First-principles data

| crystal | symmetry | functional | magnetic moment per atom [μB/atom] |
|---|---|---|---|
| ThFe2Ge2 | I4/mmm | r2SCAN meta-GGA | 0.0 |
| MnGeF6 | P2_1/c | r2SCAN+U | 0.0 |
| Rb2Cu3NpF12 | C2 | r2SCAN+U+rVV10 | 0.0 |
| Nb3Co4B7 | Cmcm | r2SCAN meta-GGA | 0.1 |
| EuCoSiN | P4/nmm | r2SCAN meta-GGA | 0.0 |
| La2CuTiSe5 | Cmc2_1 | r2SCAN meta-GGA | 0.0 |
| CsFeUN3 | P2_1/m | r2SCAN meta-GGA | 0.0 |
| ScZrAu | Cmcm | r2SCAN meta-GGA | 0.0 |
| KMnFeCl6 | P312 | r2SCAN+U+rVV10 | 0.0 |
| Tl2CeP2S7 | P2_1/c | r2SCAN+rVV10 | 0.1 |
| FePd2Au | P4/mmm | r2SCAN meta-GGA | 1.0 |
| Cs2MoCl4F2 | C2/m | r2SCAN+U+rVV10 | 0.0 |
| YTiSb | I4/mmm | r2SCAN meta-GGA | 0.0 |
| CaCeCuSe3 | Cmcm | r2SCAN+rVV10 | 0.0 |
| LaCe3O4Se3 | Amm2 | r2SCAN meta-GGA | 0.1 |
| Y6VBi2 | P-62m | r2SCAN+rVV10 | 0.0 |
| AgCrMo2O8 | P-3m1 | r2SCAN+U | 0.0 |
| Cr(NH3)4(OH)Cl2·2H2O | P-1 | r2SCAN+U+rVV10 | 0.1 |
| La3ZnSn3 | C2/m | r2SCAN meta-GGA | 0.1 |
| NbVNi6 | Pmm2 | r2SCAN meta-GGA | 0.0 |
| BaPd2F6 | I4/mmm | r2SCAN meta-GGA | 0.0 |
| ScTiIr | Pnma | r2SCAN meta-GGA | 0.0 |
| La3MnGa3 | C2/m | r2SCAN meta-GGA | 0.0 |
| RbMgTiBr6 | C2/c | r2SCAN+U+rVV10 | 0.1 |
| Cu3Mn(PO4)4 | Pm | r2SCAN+U | 0.2 |
| K3Mn2PaSe6 | C2/m | r2SCAN+rVV10 | 0.0 |
| Li2PuAsN | I4/mcm | r2SCAN meta-GGA | 0.0 |
| TaSeAt | F-43m | r2SCAN+rVV10 | 0.0 |
| HfCr4Al | F-43m | r2SCAN meta-GGA | 0.0 |
| chromium sulfide chloride | Pmmn | r2SCAN+rVV10 | 1.0 |
| Zn4Ni5Te3O18 | C2/c | r2SCAN+U | 0.0 |
| K2Cu(SO4)Cl2 | Pnma | r2SCAN meta-GGA | 0.1 |